Relaxed structures from a DFT study of Zn on Al's site at the Al core of the 30° Shockley partial in AlP (F-43m)

They can include metastable forms and reference structures, such as a clean host or a free molecule. Learned potentials proposed many of the starting structures, and made any amorphous part.

The defect in the dipole's cell (Al287P288Zn, charge +3), relaxed in r2SCAN:
576
Lattice="20.7067 -18.9869 0.9243 19.6401 18.9869 -0.847 0 0 15.4947" pbc="T T T"
P 12.066 9.073 -0.357
Al 14.317 9.859 -0.253
Al 27.743 9.871 -0.307
P 16.601 5.922 -0.193
P 23.322 5.915 -0.152
Al 18.84 6.704 -0.158
Al 25.541 6.718 -0.202
P 18.815 9.074 -0.186
P 25.519 9.078 -0.224
Al 21.051 9.86 -0.178
P 14.34 12.243 -0.246
P 21.054 12.23 -0.157
Al 16.593 13.023 -0.173
Al 23.285 13.018 -0.182
P 21.161 2.752 -0.065
Al 23.378 3.549 -0.078
Al 16.668 3.555 -0.121
P 16.651 15.403 -0.105
P 23.306 15.388 -0.118
Al 18.908 16.203 -0.074
Al 14.699 0.402 0.047
P 12.535 -0.445 0.128
P 19.067 -0.399 0.064
P 25.793 -0.411 0.102
Al 21.292 0.387 0.064
Al 27.982 0.434 0.139
P 16.968 -3.552 0.197
P 23.71 -3.566 0.214
Al 19.196 -2.767 0.172
Al 12.559 -2.818 0.27
Al 25.945 -2.783 0.266
P 28.292 -6.721 0.387
Al 10.362 -6.074 0.44
P 10.398 -3.752 0.446
P 30.561 -3.494 0.408
Al 30.535 -5.904 0.479
P 8.104 -6.764 0.564
Al 5.883 -2.797 0.67
Al 32.844 -2.762 0.726
P 5.928 -0.415 0.802
Al 3.772 0.425 0.9
P 33.052 -0.396 0.963
P 39.78 -0.405 0.984
Al 37.565 0.401 1.023
P 4.087 2.779 1.142
Al 6.365 3.545 1.216
P 6.419 5.917 1.322
Al 33.337 3.668 1.368
P 33.37 6.011 1.43
Zn 31.099 0.654 1.541
Al 8.681 6.671 1.503
P 9.252 -0.594 1.606
P 11.031 2.711 1.608
P 31.129 2.936 1.597
Al 28.88 6.776 1.615
P 28.874 9.125 1.619
Al 10.94 9.875 1.56
Al 13.271 3.541 1.728
P 13.216 5.913 1.654
P 26.673 5.942 1.729
Al 15.463 6.701 1.729
P 15.447 9.077 1.695
Al 17.692 9.86 1.747
Al 24.4 9.862 1.721
P 24.397 12.228 1.74
P 17.8 2.759 1.84
Al 26.702 3.581 1.801
P 19.967 5.915 1.788
Al 22.197 6.704 1.782
P 22.171 9.072 1.758
P 17.707 12.236 1.765
Al 19.95 13.025 1.787
Al 22.239 16.203 1.844
P 24.506 2.754 1.866
Al 20.031 3.547 1.86
P 19.999 15.399 1.856
P 15.731 -0.398 2.037
P 22.434 -0.41 2.013
Al 11.359 0.382 1.981
Al 17.952 0.395 2.001
Al 24.645 0.39 2.014
P 18.092 -16.216 2.083
Al 20.334 -15.414 2.058
P 20.393 -13.043 2.148
P 20.333 -3.559 2.117
Al 15.857 -2.765 2.137
Al 22.563 -2.778 2.132
P 29.14 -0.393 2.085
Al 22.638 -12.257 2.164
Al 15.962 -12.21 2.201
P 15.951 -9.852 2.236
P 22.657 -9.883 2.199
Al 18.185 -9.073 2.196
Al 24.901 -9.105 2.248
P 18.157 -6.708 2.186
P 24.894 -6.727 2.228
Al 20.391 -5.927 2.176
P 13.639 -3.568 2.228
P 27.108 -3.567 2.227
Al 13.68 -5.935 2.263
Al 27.137 -5.947 2.301
Al 9.225 -2.897 2.296
Al 29.343 -2.753 2.284
P 29.407 -9.923 2.389
Al 11.471 -9.093 2.368
P 11.458 -6.739 2.402
P 31.665 -6.714 2.439
Al 6.983 -5.98 2.511
Al 33.923 -5.954 2.607
P 6.998 -3.617 2.558
Al 7.239 0.392 2.614
P 33.972 -3.566 2.666
Al 36.245 -2.787 2.759
P 2.738 -0.408 2.844
P 36.412 -0.407 2.935
Al 0.531 0.404 2.882
Al 34.223 0.439 2.909
P 7.543 2.712 3.138
P 34.406 2.791 3.26
Al 32.249 6.768 3.388
Al 9.826 3.453 3.481
Al 29.988 3.685 3.515
P 9.819 5.848 3.467
P 30.007 6.022 3.539
P 12.066 9.07 3.518
Al 12.064 6.679 3.569
Al 14.316 9.857 3.621
Al 27.749 9.892 3.567
P 14.337 12.241 3.628
P 14.409 2.752 3.704
P 27.829 2.788 3.74
P 16.595 5.914 3.682
P 23.327 5.919 3.721
Al 18.836 6.701 3.716
Al 25.545 6.725 3.668
P 18.816 9.074 3.688
P 25.526 9.088 3.65
Al 21.053 9.863 3.696
P 21.065 12.237 3.716
Al 16.59 13.02 3.701
Al 23.3 13.031 3.691
P 21.166 2.755 3.808
Al 16.656 3.543 3.757
Al 23.381 3.553 3.792
P 16.642 15.4 3.767
P 23.354 15.407 3.755
Al 18.896 16.199 3.8
P 19.099 -0.403 3.935
Al 14.543 0.392 3.94
Al 21.312 0.39 3.936
Al 27.95 0.431 3.933
P 21.431 -16.212 3.99
Al 17.002 -15.399 4.033
Al 23.684 -15.417 4.01
Al 19.208 -2.77 4.046
P 12.283 -0.409 4.047
P 25.77 -0.415 3.982
P 17.048 -13.032 4.122
P 23.751 -13.046 4.104
Al 19.287 -12.242 4.093
P 19.294 -9.872 4.13
Al 21.534 -9.089 4.133
P 21.516 -6.718 4.121
Al 17.038 -5.927 4.126
P 16.985 -3.56 4.069
P 23.705 -3.568 4.088
Al 12.495 -2.773 4.149
Al 25.94 -2.787 4.13
Al 26.002 -12.267 4.174
P 26.032 -9.889 4.197
Al 14.834 -9.079 4.185
P 14.811 -6.718 4.183
Al 23.756 -5.942 4.151
P 12.605 -9.873 4.272
Al 28.282 -9.113 4.303
P 28.291 -6.719 4.259
Al 10.307 -5.911 4.322
Al 30.535 -5.91 4.349
P 10.259 -3.508 4.335
P 30.554 -3.499 4.268
P 8.097 -6.735 4.439
Al 5.958 -2.794 4.539
Al 32.832 -2.794 4.594
P 6.218 -0.418 4.63
Al 3.953 0.392 4.748
P 33.074 -0.397 4.846
P 39.737 -0.41 4.863
Al 37.537 0.409 4.892
P 4.117 2.761 5.008
Al 6.383 3.534 5.073
Al 33.367 3.653 5.225
P 6.427 5.91 5.184
Al 31.09 0.644 5.336
P 33.362 5.997 5.307
Al 8.685 6.672 5.37
Al 10.941 9.876 5.433
P 10.987 2.681 5.508
P 31.123 2.931 5.455
P 13.205 5.895 5.531
Al 28.876 6.775 5.484
P 28.873 9.124 5.49
Al 13.248 3.517 5.612
P 26.67 5.943 5.603
Al 15.455 6.692 5.603
P 15.444 9.07 5.568
P 22.17 9.07 5.631
Al 17.69 9.857 5.62
Al 24.398 9.859 5.594
P 17.707 12.234 5.637
P 24.392 12.223 5.618
P 17.804 2.759 5.71
P 24.504 2.756 5.74
Al 20.033 3.548 5.731
Al 26.698 3.584 5.665
P 19.968 5.915 5.66
Al 22.197 6.704 5.654
Al 19.951 13.025 5.657
P 20.002 15.4 5.721
Al 22.243 16.208 5.703
P 15.746 -0.404 5.848
Al 17.961 0.395 5.844
Al 20.328 -15.41 5.933
P 22.43 -0.41 5.898
P 29.129 -0.393 5.934
Al 24.639 0.393 5.894
P 18.083 -16.211 5.956
P 20.39 -13.04 6.022
Al 22.634 -12.249 6.039
P 20.332 -3.56 5.997
Al 15.856 -2.771 5.993
Al 22.563 -2.779 6.008
Al 15.958 -12.218 6.074
P 15.947 -9.858 6.115
P 22.656 -9.877 6.073
Al 18.183 -9.077 6.072
Al 24.902 -9.1 6.124
P 18.155 -6.71 6.066
P 24.897 -6.722 6.102
Al 13.683 -5.942 6.119
Al 20.389 -5.929 6.053
P 13.639 -3.577 6.06
P 27.112 -3.558 6.098
Al 11.24 0.372 6.066
Al 11.471 -9.1 6.207
P 11.459 -6.746 6.206
Al 27.141 -5.944 6.174
Al 29.358 -2.782 6.156
P 29.409 -9.922 6.26
P 31.665 -6.712 6.312
Al 6.978 -5.989 6.399
Al 9.198 -2.892 6.398
Al 33.923 -5.955 6.48
P 6.977 -3.631 6.472
P 33.97 -3.563 6.541
Al 36.248 -2.792 6.634
P 2.758 -0.4 6.651
Al 0.542 0.404 6.715
Al 7.118 0.414 6.702
P 36.412 -0.411 6.816
Al 34.239 0.453 6.827
P 7.505 2.749 7.034
P 9.207 -0.585 7.077
P 34.405 2.799 7.141
P 9.812 5.862 7.342
Al 32.247 6.785 7.262
Al 9.803 3.473 7.369
Al 29.977 3.677 7.415
P 30.012 6.013 7.406
Al 12.061 6.683 7.443
P 12.066 9.073 7.391
Al 27.742 9.871 7.443
Al 25.539 6.718 7.544
P 25.518 9.078 7.525
Al 14.317 9.858 7.494
P 14.34 12.245 7.501
P 14.433 2.755 7.574
P 27.822 2.793 7.613
Al 16.668 3.554 7.627
P 16.601 5.921 7.554
P 23.321 5.915 7.596
Al 18.84 6.704 7.589
P 18.815 9.074 7.562
Al 21.051 9.859 7.569
P 21.054 12.23 7.59
Al 16.595 13.022 7.574
Al 23.285 13.018 7.565
P 16.651 15.403 7.642
P 23.307 15.388 7.629
P 21.16 2.752 7.683
Al 23.376 3.551 7.668
Al 18.91 16.203 7.673
P 19.066 -0.4 7.814
P 25.788 -0.414 7.85
Al 14.698 0.401 7.795
Al 21.29 0.387 7.814
Al 27.962 0.448 7.832
P 21.436 -16.213 7.855
Al 17.009 -15.397 7.91
Al 23.691 -15.418 7.871
P 16.967 -3.554 7.945
Al 19.195 -2.767 7.92
P 12.535 -0.445 7.876
P 17.048 -13.032 7.997
P 23.753 -13.047 7.969
Al 26.008 -12.276 8.042
Al 19.288 -12.241 7.968
P 19.296 -9.873 8.004
Al 21.536 -9.089 8.008
P 21.519 -6.718 7.995
Al 17.028 -5.922 8
Al 23.759 -5.94 8.026
P 23.711 -3.565 7.962
Al 12.559 -2.818 8.018
Al 25.946 -2.788 8.007
P 26.033 -9.894 8.069
P 12.587 -9.847 8.145
Al 14.825 -9.071 8.059
P 14.795 -6.708 8.06
P 28.291 -6.721 8.134
P 30.555 -3.5 8.148
Al 28.283 -9.116 8.176
Al 10.361 -6.075 8.188
Al 30.535 -5.916 8.224
P 10.398 -3.752 8.194
P 8.104 -6.764 8.313
Al 5.883 -2.796 8.418
Al 32.835 -2.8 8.474
P 5.929 -0.414 8.549
Al 3.773 0.426 8.646
P 33.065 -0.399 8.73
P 39.776 -0.404 8.731
Al 37.563 0.406 8.768
P 4.087 2.78 8.889
Al 6.365 3.545 8.963
Al 33.369 3.661 9.108
P 6.419 5.918 9.07
P 33.362 6.001 9.176
Al 31.102 0.645 9.284
P 31.126 2.933 9.343
Al 8.681 6.672 9.25
Al 10.941 9.874 9.308
P 9.252 -0.594 9.353
P 11.031 2.711 9.355
P 13.216 5.913 9.401
Al 28.88 6.767 9.362
P 15.447 9.077 9.442
P 28.875 9.117 9.366
Al 13.271 3.541 9.475
P 19.966 5.915 9.536
P 26.672 5.942 9.477
Al 15.463 6.701 9.476
Al 22.195 6.705 9.53
P 22.17 9.072 9.505
Al 17.693 9.86 9.494
Al 24.398 9.862 9.469
P 17.708 12.236 9.512
P 24.396 12.228 9.488
Al 19.95 13.024 9.534
P 17.8 2.759 9.587
P 24.505 2.755 9.613
Al 20.03 3.548 9.608
Al 26.696 3.585 9.551
P 20 15.399 9.602
Al 22.24 16.203 9.59
Al 11.359 0.382 9.729
Al 17.951 0.395 9.749
P 18.089 -16.213 9.83
Al 20.335 -15.412 9.805
P 15.73 -0.398 9.785
P 22.438 -0.41 9.762
P 29.128 -0.395 9.816
Al 24.648 0.392 9.765
P 20.393 -13.042 9.895
Al 22.638 -12.255 9.911
Al 15.96 -12.215 9.948
P 22.658 -9.881 9.946
Al 18.183 -9.076 9.943
P 18.156 -6.71 9.934
Al 20.39 -5.928 9.924
P 20.334 -3.559 9.864
Al 15.856 -2.766 9.884
Al 22.564 -2.778 9.88
P 15.947 -9.857 9.983
Al 24.903 -9.103 9.996
P 24.897 -6.723 9.976
Al 13.679 -5.937 10.01
Al 27.142 -5.946 10.05
P 13.638 -3.569 9.976
P 27.112 -3.558 9.975
Al 9.225 -2.897 10.044
Al 29.358 -2.787 10.039
P 29.408 -9.922 10.137
Al 11.471 -9.097 10.115
P 11.457 -6.742 10.149
P 31.666 -6.713 10.188
Al 6.982 -5.979 10.258
P 6.998 -3.616 10.306
Al 33.925 -5.957 10.355
P 33.972 -3.563 10.417
Al 7.239 0.392 10.361
Al 36.249 -2.792 10.507
P 2.74 -0.408 10.59
Al 0.534 0.405 10.626
P 36.415 -0.409 10.682
Al 34.243 0.458 10.713
P 7.543 2.712 10.885
P 34.405 2.805 11.02
Al 32.252 6.764 11.142
Al 9.826 3.453 11.228
P 9.819 5.848 11.214
Al 29.978 3.671 11.312
P 30.013 6.006 11.283
Al 12.064 6.679 11.317
P 12.066 9.07 11.266
Al 27.749 9.891 11.312
P 16.595 5.914 11.429
Al 25.544 6.724 11.419
P 18.815 9.074 11.436
P 25.526 9.087 11.397
Al 14.316 9.856 11.368
Al 21.053 9.863 11.444
P 14.338 12.241 11.376
Al 16.591 13.019 11.448
Al 23.3 13.031 11.438
P 14.409 2.751 11.451
P 27.822 2.788 11.492
Al 16.656 3.543 11.504
Al 23.381 3.554 11.543
P 23.326 5.919 11.468
Al 18.835 6.701 11.464
P 21.065 12.237 11.463
P 16.644 15.399 11.516
P 23.354 15.407 11.502
Al 18.898 16.199 11.547
P 21.167 2.755 11.556
P 21.431 -16.211 11.736
P 19.099 -0.403 11.682
P 25.786 -0.415 11.726
Al 14.543 0.392 11.687
Al 21.313 0.39 11.685
Al 27.962 0.443 11.726
Al 17.011 -15.394 11.785
Al 23.684 -15.416 11.757
Al 19.288 -12.24 11.841
P 16.985 -3.561 11.817
P 23.709 -3.565 11.836
Al 19.208 -2.771 11.793
P 12.282 -0.409 11.794
P 17.047 -13.028 11.872
P 23.751 -13.045 11.851
Al 26.003 -12.267 11.921
P 19.294 -9.871 11.877
P 26.032 -9.887 11.944
Al 14.834 -9.081 11.933
Al 21.535 -9.088 11.88
P 14.81 -6.72 11.93
P 21.517 -6.716 11.868
Al 17.038 -5.928 11.873
Al 23.757 -5.941 11.9
Al 12.494 -2.773 11.896
Al 25.945 -2.788 11.886
P 12.605 -9.878 12.019
P 28.292 -6.718 12.009
P 30.557 -3.498 12.026
Al 28.283 -9.112 12.051
Al 10.307 -5.912 12.069
Al 30.537 -5.913 12.1
P 10.259 -3.509 12.082
P 8.097 -6.736 12.185
Al 5.957 -2.793 12.287
Al 32.839 -2.794 12.354
P 6.219 -0.417 12.377
Al 3.954 0.392 12.495
P 33.071 -0.396 12.61
P 39.743 -0.41 12.606
Al 37.546 0.411 12.644
P 4.117 2.761 12.755
Al 6.384 3.534 12.82
P 6.428 5.91 12.932
Al 33.369 3.658 13.001
P 33.363 6.001 13.063
Al 8.685 6.672 13.117
Al 31.12 0.645 13.233
P 31.128 2.935 13.235
Al 28.876 6.774 13.233
P 28.873 9.123 13.232
Al 10.941 9.877 13.181
P 10.987 2.681 13.255
P 13.205 5.895 13.279
P 15.444 9.07 13.316
Al 24.398 9.859 13.342
Al 13.248 3.517 13.359
Al 26.7 3.58 13.435
P 19.968 5.915 13.408
P 26.671 5.94 13.35
Al 15.454 6.692 13.351
Al 22.197 6.704 13.403
P 22.169 9.07 13.378
Al 17.69 9.857 13.368
P 17.707 12.234 13.385
P 24.392 12.223 13.365
Al 19.95 13.025 13.405
P 17.804 2.759 13.457
P 24.505 2.754 13.488
Al 20.033 3.548 13.478
P 20.002 15.4 13.469
Al 22.242 16.208 13.451
P 15.746 -0.404 13.595
P 22.436 -0.409 13.642
Al 17.961 0.395 13.591
Al 24.648 0.391 13.647
P 18.084 -16.209 13.706
Al 20.329 -15.408 13.681
P 20.333 -3.559 13.744
Al 15.856 -2.77 13.74
P 29.127 -0.393 13.699
P 20.391 -13.039 13.769
Al 15.96 -12.215 13.827
Al 22.635 -12.248 13.786
P 22.657 -9.876 13.82
Al 18.183 -9.075 13.82
P 18.155 -6.709 13.813
Al 20.39 -5.929 13.801
P 13.639 -3.576 13.807
Al 22.564 -2.778 13.757
Al 11.24 0.372 13.813
P 15.947 -9.856 13.864
Al 24.903 -9.1 13.872
P 24.898 -6.722 13.85
Al 13.683 -5.942 13.866
Al 27.142 -5.943 13.926
P 27.114 -3.557 13.851
Al 29.361 -2.782 13.921
P 29.409 -9.923 14.007
Al 11.471 -9.1 13.954
P 11.459 -6.746 13.952
P 31.665 -6.712 14.063
Al 6.978 -5.989 14.145
Al 9.198 -2.892 14.146
Al 33.924 -5.955 14.229
P 6.977 -3.631 14.219
P 33.974 -3.568 14.292
Al 36.248 -2.791 14.382
P 2.759 -0.4 14.398
Al 0.543 0.404 14.463
Al 7.118 0.414 14.45
P 36.428 -0.412 14.557
Al 34.25 0.439 14.618
P 9.207 -0.585 14.825
P 7.505 2.748 14.781
P 34.409 2.796 14.904
Al 32.244 6.791 15.019
Al 9.803 3.472 15.116
P 9.811 5.862 15.09
Al 29.988 3.69 15.212
P 30.007 6.028 15.151
Al 12.061 6.683 15.19
P 14.433 2.755 15.321
P 27.831 2.784 15.366
P 21.437 -16.213 15.603
Al 23.691 -15.419 15.618
Al 17.004 -15.397 15.663
P 17.051 -13.031 15.747
P 23.754 -13.048 15.716
Al 19.289 -12.241 15.716
P 21.519 -6.718 15.742
Al 17.029 -5.92 15.748
Al 26.008 -12.276 15.789
P 19.297 -9.872 15.752
P 26.034 -9.895 15.816
Al 14.826 -9.068 15.808
Al 21.536 -9.089 15.755
P 14.796 -6.705 15.807
Al 23.758 -5.94 15.774
P 12.588 -9.841 15.893
Al 28.283 -9.115 15.924
